Task: estimate the SevenNet-l3i5 (machine-learned potential) result for CsLiCdO2 [C2/m, #12].
Answer: compression modulus 39 GPa

Task: estimate the LDA result for a thin film exposing the (110) face of PtZnIn (roughly 11 angstroms thick).
Answer: vacuum work function 4.38 eV